At the rVV10 level, Mo-site Fe (Fe_Mo) (next to 4 S and 2 Se) in Mo3VS4Se4 [Imm2, no. 44] (1 out of 6) shows a density of states within about 0.4 eV of the Fermi energy of 0.192 states/eV per atom. According to HISS, the (010) face of ordered Sn0.5Ge0.25Si0.25 [Ama2, no. 40] (slab thickness 12.1 Å, H-passivated) (remark: doubtful: this k-mesh is coarse for a metal) has an electron affinity of 3.87 eV.